{"formula": "Sb2S2Se", "sg": "R-3m", "xc": "PET-MAD-S 1.6+D3(BJ) (machine-learned potential)", "atomic volume [Å3/atom]": 25.0}
{"formula": "TaNbCo2Si2", "sg": "P-4m2", "case": "-1.5% equibiaxial strain in (001)", "xc": "WC", "atomic volume [Å3/atom]": 14.3}
{"formula": "Eu2Ag2Al", "sg": "Immm", "xc": "SevenNet-0 (machine-learned potential)", "atomic volume [Å3/atom]": 26.1}
{"formula": "Pt3Au2Cu", "sg": "P-3m1", "case": "under uniaxial strain of -0.5% in the [1-100] direction", "xc": "SevenNet-l3i5 (machine-learned potential)", "atomic volume [Å3/atom]": 15.9}
{"formula": "W2MoB2", "sg": "P4/mbm", "xc": "MS1", "atomic volume [Å3/atom]": 11.4}
{"formula": "Hf2GaC", "sg": "P6_3/mmc", "xc": "r2SCAN", "atomic volume [Å3/atom]": 16.2}
{"formula": "TiW5Sb2", "sg": "P-4m2", "xc": "HSE06", "atomic volume [Å3/atom]": 16.5}
{"formula": "MnGa2In6", "sg": "P-62m", "xc": "r2SCAN", "atomic volume [Å3/atom]": 23.0}
{"formula": "Hf2Nb2NiPd", "sg": "P4mm", "xc": "SevenNet-0 (machine-learned potential)", "atomic volume [Å3/atom]": 17.7}
{"formula": "NbMoRuC", "sg": "P-6m2", "xc": "PET-OMAD-S (machine-learned potential)", "atomic volume [Å3/atom]": 13.0}
{"formula": "Pb4SSe2Te", "sg": "R3m", "case": "P = 4 GPa", "xc": "GFN1-xTB (tight binding)", "atomic volume [Å3/atom]": 25.2}
{"formula": "CoPdNi4", "sg": "P3m1", "case": "-1.2% uniaxial strain along [11-20]", "xc": "PET-OMat-S (machine-learned potential)", "atomic volume [Å3/atom]": 11.6}
{"formula": "BaCaF2", "sg": "C2/m", "xc": "PBEsol", "atomic volume [Å3/atom]": 25.5}
{"formula": "Ba3SeTe2", "sg": "Immm", "xc": "r2SCAN+rVV10+SOC", "atomic volume [Å3/atom]": 40.7}
{"formula": "ScNbCo4", "sg": "F-43m", "case": "+2% biaxial strain in the (110) plane", "xc": "PET-OMat-S (machine-learned potential)", "atomic volume [Å3/atom]": 13.3}
{"formula": "Ga4GeSb2Te", "sg": "I-42m", "xc": "r2SCAN", "atomic volume [Å3/atom]": 27.7}
{"formula": "Nb2RuNiSn2", "sg": "I-42d", "xc": "r2SCAN", "atomic volume [Å3/atom]": 18.7}
{"formula": "Sr2TeBr2", "sg": "R-3m", "case": "under uniaxial strain of +0.75% in the [0001] direction", "xc": "rev-vdW-DF2", "atomic volume [Å3/atom]": 37.4}
{"formula": "Hf2S3", "sg": "R-3m", "xc": "SCAN+rVV10", "atomic volume [Å3/atom]": 19.9}
{"formula": "GeSi7C2", "sg": "R3m", "case": "P = 4 GPa", "xc": "PBEsol", "atomic volume [Å3/atom]": 15.6}
{"formula": "Ca3CuAl3Sn2", "sg": "P-62m", "xc": "PET-OMAD-S (machine-learned potential)", "atomic volume [Å3/atom]": 22.0}
{"formula": "HgZn4Se4Te", "sg": "Imm2", "xc": "PET-MAD-S 1.6 (machine-learned potential)", "atomic volume [Å3/atom]": 25.1}
{"formula": "LaInAl3", "sg": "I4mm", "xc": "r2SCAN", "atomic volume [Å3/atom]": 22.7}
{"formula": "Rh3MgIn2", "sg": "P-3m1", "xc": "optB88-vdW", "atomic volume [Å3/atom]": 16.6}